Simulation summary

According to HSE06 on r²SCAN geometries, an In atom (with a share of the trapped electrons; neighbours O at 2.06, 2.18 and 2.19 Å; nearest metal Zn at 2.63 Å; 1.86 Å from the defect) at an O vacancy (charge 0; the missing O was bonded to 1 In and 3 Zn; nearest metals Zn at 1.8 Å, In at 1.9 Å, Zn at 2.3 Å and Zn at 2.7 Å) in reduced-density amorphous InGaZnO4 (ρ = 5.24 g cm⁻³) (remark: such values missed their lab check, which had only other elements; a learned potential made the glass) has a ¹¹⁵In C_Q of -387 MHz and a η (EFG) of 0.74.

At the r²SCAN level, an In atom (with a share of the trapped electrons; neighbours O at 2.07, 2.12, 2.32 and 2.51 Å; nearest metal In at 2.74 Å; 2.64 Å from the defect) at interstitial H (charge -1; as a hydroxyl; nearest metals In at 2.6 Å, Ga at 2.7 Å, In at 2.8 Å, In at 2.9 Å and In at 2.9 Å) in a-InGaZnO (In:Ga:Zn = 2:2:1) (remark: such values missed their lab check, which had only other elements; a learned potential made the glass; the structure isn't a minimum in HSE06; metals trap two of the electrons, and in HSE06 such forms are almost never as stable as charge +1; includes a lasting rearrangement of the glass) shows a ¹¹⁵In C_Q of -468 MHz and a η (EFG) of 0.35.

At the r²SCAN level, an In atom (bonded to 5 O; 3.77 Å from the defect) at interstitial H (charge -1; as H on metal; nearest metals Zn at 1.7 Å, Zn at 1.7 Å, Ga at 2.6 Å, Zn at 2.7 Å and Ga at 3.0 Å) in amorphous In-Ga-Zn oxide (In:Ga:Zn = 1:3:6) (remark: such values missed their lab check, which had only other elements; a learned potential made the glass; usually not the lowest form at this charge) shows a ¹¹⁵In C_Q of 264 MHz and a η (EFG) of 0.87.

At the r²SCAN level, an In atom (bonded to 5 O; 2.52 Å from the defect) at an O vacancy holding two H (charge +2; as one H on metal and a hydroxyl; the missing O was bonded to 2 In and 2 Zn; nearest metals Zn at 1.9 Å, In at 2.2 Å, In at 2.2 Å, Zn at 2.6 Å and Zn at 3.5 Å) in a-InGaZnO (In:Ga:Zn = 2:1:1) (remark: such values missed their lab check, which had only other elements; a learned potential made the glass) shows a ¹¹⁵In C_Q of -113 MHz and a η (EFG) of 0.28.

At the r²SCAN level, an In atom (bonded to 5 O; 3.76 Å from the defect) at an O vacancy (charge 0; the missing O was bonded to 1 In and 3 Zn; nearest metals In at 1.5 Å, Zn at 1.5 Å, Zn at 2.4 Å, Zn at 2.9 Å and In at 3.5 Å) in a-InGaZnO (In:Ga:Zn = 5:1:6) (remark: such values missed their lab check, which had only other elements; a learned potential made the glass; it may ionize in a larger cell) shows a ¹¹⁵In C_Q of 77 MHz and a η (EFG) of 0.81.

At the r²SCAN level, an In atom (bonded to 5 O at 2.07 to 2.22 Å) (the higher in coupling of 2 such) in a-InGaZnO (In:Ga:Zn = 3:1:1) (no defects, quench #2) (remark: such values missed their lab check, which had only other elements; a learned potential made the glass) shows a ¹¹⁵In C_Q of 199 MHz and a η (EFG) of 0.59.

According to LAK on r²SCAN geometries, an In atom (bonded to 6 O; 3.55 Å from the defect) at an O vacancy holding one H (charge -1; as H on metal; the missing O was bonded to 3 In; nearest metals In at 1.8 Å, In at 1.9 Å, In at 2.2 Å, In at 3.5 Å and In at 3.5 Å) in amorphous In2O3 (remark: such values missed their lab check, which had only other elements; a learned potential made the glass; it may ionize in a larger cell; metals trap two of the electrons, and in HSE06 such forms are almost never as stable as charge +1) has a ¹¹⁵In C_Q of 200 MHz.

According to HSE06 on r²SCAN geometries, an In atom (bonded to 6 O; to 5 O without the defect; 3.76 Å from the defect) at an O vacancy (charge 0; the missing O was bonded to 2 In and 1 Zn; nearest metals In at 1.4 Å, In at 2.1 Å, Zn at 2.2 Å, In at 3.2 Å and Zn at 3.3 Å) in a-InGaZnO (In:Ga:Zn = 5:1:3) (remark: such values missed their lab check, which had only other elements; a learned potential made the glass) has a ¹¹⁵In C_Q of 234 MHz.

According to HSE06 on r²SCAN geometries, an In atom (bonded to 6 O at 2.05 to 2.57 Å) in In-Zn-O in the amorphous phase (In:Zn at. ratio 1:3) (no defects, quench #3) (remark: such values missed their lab check, which had only other elements; a learned potential made the glass) has a ¹¹⁵In C_Q of -313 MHz.

At the HSE06 on r²SCAN geometries level, an In atom (bonded to 5 O at 2.09 to 2.24 Å) in In-Ga-O in the amorphous phase (In:Ga at. ratio 3:1) (no defects, quench #2) (remark: such values missed their lab check, which had only other elements; a learned potential made the glass) shows a ¹¹⁵In C_Q of 270 MHz.

According to r²SCAN, an In atom (bonded to 5 O; to 6 O without the defect; 2.63 Å from the defect) at an O vacancy (charge 0; the missing O was bonded to 3 In and 2 Zn; nearest metals In at 1.5 Å, Zn at 2.2 Å, Zn at 2.3 Å, In at 2.6 Å and In at 2.6 Å) in In-Zn-O in the amorphous phase (In:Zn at. ratio 1:5) (remark: such values missed their lab check, which had only other elements; a learned potential made the glass; the sign means little, as η is near 1) has a ¹¹⁵In C_Q of -133 MHz and a η (EFG) of 0.91.

According to LAK on r²SCAN geometries, an In atom (bonded to 5 O and 1 H; to 5 O without the defect; 1.97 Å from the defect) at an O vacancy holding one H (charge +1; as H on metal; the missing O was bonded to 2 In and 1 Ga; nearest metals Ga at 1.9 Å, In at 2.2 Å, In at 2.4 Å, Ga at 3.0 Å and Ga at 3.4 Å) in In-Ga-O in the amorphous phase (In:Ga at. ratio 1:2) (remark: such values missed their lab check, which had only other elements; a learned potential made the glass; the sign means little, as η is near 1) has a ¹¹⁵In C_Q of 204 MHz.

At the HSE06 on r²SCAN geometries level, an In atom (with a share of the trapped electrons; neighbours O at 2.06, 2.17, 2.24 and 2.43 Å; nearest metal Ga at 2.57 Å; 4.96 Å from the defect) at an O vacancy holding one H (charge -1; as H on metal; the missing O was bonded to 2 Ga and 1 Zn; nearest metals Zn at 1.9 Å, Ga at 2.0 Å, Ga at 2.7 Å, Ga at 3.2 Å and In at 3.4 Å) in a-InGaZnO (In:Ga:Zn = 1:3:2) (remark: such values missed their lab check, which had only other elements; a learned potential made the glass; metals trap two of the electrons, and in HSE06 such forms are almost never as stable as charge +1) shows a ¹¹⁵In C_Q of 547 MHz and a η (EFG) of 0.76.

At the r²SCAN level, an In atom (bonded to 6 O; 3.26 Å from the defect) at an O vacancy (charge 0; the missing O was bonded to 3 In; nearest metals In at 1.4 Å, In at 2.1 Å, In at 2.4 Å, In at 3.3 Å and In at 3.3 Å) in In-Zn-O in the amorphous phase (In:Zn at. ratio 2:1) (remark: such values missed their lab check, which had only other elements; a learned potential made the glass) shows a ¹¹⁵In C_Q of 178 MHz and a η (EFG) of 0.56.

At the r²SCAN level, an In atom (bonded to 5 O; 3.90 Å from the defect) at interstitial H (charge -1; as H on metal; nearest metals Zn at 1.7 Å, Zn at 1.7 Å, Zn at 2.7 Å, In at 2.9 Å and Zn at 3.0 Å) in amorphous In-Ga-Zn oxide (In:Ga:Zn = 1:1:2) (remark: such values missed their lab check, which had only other elements; a learned potential made the glass; usually not the lowest form at this charge) shows a ¹¹⁵In C_Q of 221 MHz and a η (EFG) of 0.48.

At the r²SCAN level, an In atom (bonded to 5 O at 2.11 to 2.24 Å) in amorphous In-Ga oxide (In:Ga = 2:1) (defect-free, quenched sample 2) (remark: such values missed their lab check, which had only other elements; a learned potential made the glass; the sign means little, as η is near 1) shows a ¹¹⁵In C_Q of -186 MHz and a η (EFG) of 0.97.